Calculated properties

crystal & symmetry & functional & remark & result \\
\hline
ordered Na1.5Li0.5SnO3 & P1 & LDA & - & hole effective mass (harmonic mean over directions) 2.292 m₀ \\
Ba3SSe2 & P-3m1 & r2SCAN & - & hole effective mass (harmonic mean over directions) 0.571 m₀ \\
Ra4SO3 & C2/m & HISS & - & hole effective mass (harmonic mean over directions) 1.037 m₀; mixing energy relative to RaO and RaS in the P63/mmc structure 85.63 meV/atom \\
YIn2AlN4 & Pmm2 & r2SCAN & - & hole effective mass (harmonic mean over directions) 1.753 m₀; highest Γ-point phonon frequency of the simulation cell 692.1 1/cm \\
PbCd4Se5 & Imm2 & PBEsol & - & hole effective mass (harmonic mean over directions) 2.316 m₀ \\
Ba4AsBiO & I4mm & PBEsol & - & hole effective mass (harmonic mean over directions) 0.213 m₀; Hill-averaged shear modulus G_H 18.45 GPa; Young's modulus E in the Hill approximation 47.33 GPa; elastic tensor component C11 61.85 GPa; elastic tensor component C12 27.30 GPa \\
Ag2ZnSiS3Se & Cm & r2SCAN & doubtful & hole effective mass (harmonic mean over directions) 0.906 m₀ \\
Ag3AuC4N4S4 & Pm & r2SCAN & doubtful & hole effective mass (harmonic mean over directions) 0.889 m₀ \\
AlNbO4 & F-43m & PBEsol & doubtful & hole effective mass (harmonic mean over directions) 2.350 m₀ \\
YAlO3 & R-3 & r²SCAN+D3(BJ)-ATM & - & hole effective mass (harmonic mean over directions) 1.692 m₀ \\
SrPtTeO6 & P312 & r²SCAN+D3(BJ) & - & hole effective mass (harmonic mean over directions) 3.097 m₀ \\
K2SrMgBi2 & P-4m2 & LDA & doubtful & hole effective mass (harmonic mean over directions) 1.613 m₀ \\
Y2ZrO5 & Cmcm & r²SCAN+D3(BJ) & - & hole effective mass (harmonic mean over directions) 1.344 m₀ \\
Cs3KS2 & P-4m2 & r²SCAN-L & - & hole effective mass (harmonic mean over directions) 2.344 m₀ \\
Na2Pt2P2SO7 & Cm & r2SCAN & doubtful & hole effective mass (harmonic mean over directions) 4.153 m₀ \\
Tl2PdF3Br & Amm2 & r²SCAN+SOC & doubtful & hole effective mass (harmonic mean over directions) 1.837 m₀ \\
Ca2MgTe3 & P-3m1 & PBEsol & - & hole effective mass (harmonic mean over directions) 0.325 m₀; Hill-averaged shear modulus G_H 25.78 GPa; Young's modulus E in the Hill approximation 64.57 GPa; elastic tensor component C11 75.13 GPa; elastic tensor component C12 25.50 GPa \\
Ge2Bi2S5 & P-3m1 & HSE06 & doubtful & hole effective mass (harmonic mean over directions) 0.378 m₀ \\
B2NP & P-4m2 & r²SCAN+D3(BJ) & - & hole effective mass (harmonic mean over directions) 0.305 m₀ \\
ordered MgBe2Se0.5S2.5 & P1 & optB86b-vdW & - & hole effective mass (harmonic mean over directions) 0.602 m₀; mixing energy relative to MgBe2Se3 and MgBe2S3 in the Cc structure 3.670 meV/atom \\
Cd5MgS4TeSe & Pm & r2SCAN & - & hole effective mass (harmonic mean over directions) 0.454 m₀; highest Γ-point phonon frequency of the simulation cell 330.2 1/cm; mixing energy relative to Cd5MgS4Se2 and Cd5MgS4Te2 in the Pmm2 structure 0.645 meV/atom \\
AuAgF6 & R-3 & r²SCAN+SOC & doubtful & hole effective mass (harmonic mean over directions) 0.571 m₀ \\
Fr3HBrCl & C2/m & r2SCAN & doubtful & hole effective mass (harmonic mean over directions) 7.075 m₀ \\
AsSCl & P63mc & GAM & - & hole effective mass (harmonic mean over directions) 1.137 m₀ \\